1. bare Ru(0001), reaction Mo(PhEt)2 → C16H19Mo* + H* (by C-H scission; Mo(PhEt)2 = bis(ethylbenzene)molybdenum), 1.01 nm² cell: r2SCAN+rVV10 (remark: not checked against measurements; a structure isn't fully relaxed) reaction energy (from the separated reactants to the adsorbed products, with the surface annealed) -3.87 eV
2. bare Mo(110), reaction MoO2(acac)2 → C10H13MoO6* + H* (by C-H scission; MoO2(acac)2 = bis(acetylacetonato)dioxomolybdenum) at a full inhibitor layer of acetylacetone (enol) (bound by Hacac → C5H7O2* + ½ H2; 3.3 per nm²), 1.54 nm² cell: r2SCAN+rVV10 (remark: not checked against measurements; a product has no bond to the surface, and might desorb) reaction energy (from the separated reactants to the adsorbed products) -0.43 eV
3. amorphous phase of SiO2, reaction Si-O + H2O → Si-OH + H-O of one molecule with one Si-O bond, at one 1.63 Å bond picked as typical, with the attacked Si bonded to 4 O, and the leaving O to 2 Si at an angle of 126° to the bond: PBE0-D3(BJ) on r2SCAN+rVV10 geometries (remark: the same calculation in r2SCAN+rVV10 missed its lab check on reaction energies; a learned potential made the glass) reaction energy (from the free gas and the empty glass, negative if favourable) 0.69 eV